We ran PBEsol+D3(BJ) on Cuᵢ[0] in Zn₃Se₂Te [P3m1, trigonal] (24 atoms per supercell) (remark: doubtful) and found that its net spin magnetization integrated over the cell is 0.001 μ_B and its maximum atom-resolved spin moment is 0.000 μ_B. We ran MS-PBEl on the (11-20) surface of Y2TeS [R3m] (5.9 Å film) (remark: doubtful: it includes the strain energy of another functional's geometry) and found that its surface energy per unit area is 0.86 J m-2. We ran DFT (r2SCAN) on CaIrO₃ (calcium iridate) [Pnma, orthorhombic] and found that its density of electronic states g(E) within roughly 0.4 eV on either side of the Fermi level is 0.577 states/eV per atom. We ran r²SCAN+SOC on Ag_Au in Co₂AuSi₄ (cobalt gold silicide) [R-3m, rhombohedral] (1/4 substitution) and found that its density of electronic states g(E) within roughly 0.4 eV on either side of the Fermi level is 0.369 states/eV per atom. When SrScAgTe₃ (strontium scandium silver telluride) [P2₁/m, monoclinic] is calculated with DFT (r2SCAN), the calculated minimum direct band gap is 0.717 eV. We ran hybrid DFT (HSE06) on InGa5Al2As8 [R3m] and found that its calculated largest Eg near the Fermi energy is 1.024 eV and its calculated highest occupied to lowest unoccupied eigenvalue gap is 1.024 eV. We ran EV93 on a sheet of Hf3Zr2S4Se6 [Cm] (2 layers) and found that its E_vac − E_CBM is 4.65 eV. We ran hybrid DFT (HSE06) on the Sc-Ir-Sn compound Sc₅Ir₆Sn [C2/m, monoclinic] and found that its density of electronic states g(E) within roughly 0.4 eV on either side of the Fermi level is 0.219 states/eV per atom. We ran DFT (PBEsol) on the (001) surface of ZrMoGe [Pnma] (12.4 Å film) and found that its E_vac − EF is 4.23 eV. When Bᵢ[0] in Y₆Ge₂As₃Se [P-1, triclinic] (36 atoms per supercell) is calculated with SG4, the density of electronic states g(E) within roughly 0.4 eV on either side of the Fermi level is 0.284 states/eV per atom. When the La-Y-Sc compound LaY₂Sc₂ [P4/mbm, tetragonal] is calculated with hybrid DFT (HSE06) (remark: doubtful: it includes the strain energy of another functional's geometry), the heat of formation is 0.07 eV/atom. When As substituting for Ge (site 2 of 3) in SiGe [C2] (1 in 15) is calculated with DFT (PBEsol), the energy of substitution is 0.52 eV. When Mo_V[0] in V-Mo compound V₃Mo₄ [R-3, rhombohedral] (28 atoms per supercell) is calculated with DFT (r2SCAN), the density of electronic states g(E) within roughly 0.4 eV on either side of the Fermi level is 0.653 states/eV per atom. When a (001) slab of Rh-Pt-In compound RhPt₃In [Cmcm, orthorhombic] (7.9 Å thick layer) is calculated with OFR2 (remark: doubtful: it includes the strain energy of another functional's geometry), the surface energy per unit area is 1.87 J m-2. When the IrAsTe(001) surface [P2₁/c, monoclinic] (12.4 Å thick layer) is calculated with GW (G0W0@r²SCAN), the calculated bandgap energy is 0.66 eV. We ran DFT (PBEsol) on Oᵢ[0] in ordered W₀.₂₅Mo₀.₇₅Se₁.₅Te₀.₅ [Imm2, orthorhombic] (24-atom cell, chemical potentials of the pure elements) (remark: doubtful: it includes the strain energy of another functional's geometry) and found that its formation enthalpy is 0.89 eV. When Hf_Ca (next to 12 Al, 3 Ba and 1 Ca) in ordered Ba₀.₂₅Ca₀.₇₅Al₂ [P3m1, trigonal] (1/9 substitution) is calculated with vdW-DF-cx (remark: doubtful: it includes the strain energy of another functional's geometry), the energy of substitution is 1.06 eV. When Zr_Sb[0] in Zr₁₀AlSnSb₄ (zirconium aluminum tin antimonide) [C2, monoclinic] (32-atom cell, chemical potentials of the pure elements) is calculated with DFT-LDA (remark: doubtful: it includes the strain energy of another functional's geometry), the formation enthalpy is 2.73 eV. We ran DFT (PBEsol) on Mg2LaPd2 [I4/mmm] and found that its density of electronic states g(E) within roughly 0.2 eV on either side of the Fermi level is 0.468 states/eV per atom, its Hill shear modulus is 19.21 GPa, its polycrystalline Young's modulus (Hill) is 53.15 GPa, its elastic modulus C11 is 94.84 GPa, its elastic modulus C12 is 63.47 GPa and its elastic modulus C13 is 63.11 GPa. When Fe_Mn in stannite InMn₂CuSe₄ (1/8 substitution) is calculated with hybrid DFT (HSE06), the calculated largest Eg near the Fermi energy is 1.903 eV, the calculated highest occupied to lowest unoccupied eigenvalue gap is 1.903 eV, the net spin magnetization integrated over the cell is 1 μ_B and the maximum atom-resolved spin moment is 4.510 μ_B. We ran WC on the ordered Sn₀.₄Ge₀.₆S₀.₄Se₀.₆(010) surface [Cm, monoclinic] (4.0 Å thick layer) (remark: doubtful: it includes the strain energy of another functional's geometry) and found that its surface energy per unit area is 0.24 J m-2. When the Pd-Au-Ga compound Pd₂AuGa₂ [P4/mbm, tetragonal] is calculated with DFT (PBEsol), the heat of formation is -0.50 eV/atom. We ran DFT (PBEsol) on the Pt-Ni-Cu compound PtNi₂Cu₃ [P3m1, trigonal] (remark: without LO-TO splitting) and found that its highest phonon wavenumber at q = 0 (without LO–TO splitting) is 285 cm^-1. When Ca_Ba in BaSi₂ (barium disilicide) [P6/mmm, hexagonal] (1/12 substitution) is calculated with MACE-MPA-0 (machine-learned potential), the energy of substitution is 0.22 eV. We ran hybrid DFT (HSE06) on Sr₂Sb₂O₂S₃ [C2/m, monoclinic] and found that its lattice parameter along the a axis is 13.03 Å, its lattice constant b is 3.891 Å, its cell length c is 9.533 Å, its ρ_calc is 4.590 g/cm³, its mean distance to the closest neighbouring atom is 2.321 Å and its interaxial angle β in the conventional cell is 125.0 deg. We ran DFT (PBEsol) on the ordered AlP₀.₅As₀.₅(11-20) surface [R-3m, rhombohedral] (5.4 Å thick layer) and found that its E_vac − EF is 4.63 eV. We ran DFT (r2SCAN) on Hg_Ga (next to 2 Ca, 8 Ga and 2 Ir) in Ca-Ir-Ga compound CaIrGa₄ [Pmma, orthorhombic] (1/16 substitution) and found that its lattice parameter along the a axis is 7.713 Å, its lattice constant b is 4.075 Å, its cell length c is 7.071 Å, its average nearest-neighbor distance at the 12-coordinate dopant site is 2.986 Å and its volume change per atom is 1.422 %. We ran hybrid DFT (HSE06) on the Sc-Ti-Ni compound Sc₂TiNi₉ [P4/mmm, tetragonal] and found that its density of electronic states g(E) within roughly 0.4 eV on either side of the Fermi level is 0.566 states/eV per atom. When a neutral Ag interstitial in RuAgF6 [R-3] (32-atom cell) is calculated with optB88-vdW, the net spin magnetization integrated over the cell is 11 μ_B and the maximum atom-resolved spin moment is 1.867 μ_B. When a (001) slab of CoVO₄ (cobalt vanadium oxide) [C2/m, monoclinic] (11.8 Å thick layer) is calculated with PBEsol+U, the calculated bandgap energy is 1.01 eV. We ran DFT (r2SCAN) on SnYSbO₆ [P-31m, trigonal] and found that its conduction-band effective mass is 0.49 m_0. We ran hybrid DFT (HSE06) on a (110) slab of Fe-Pt-Pd compound Fe₅Pt₄Pd [P2/m, monoclinic] (6.9 Å thick layer) and found that its net magnetic moment μ is 1.87 Bohr magnetons per atom.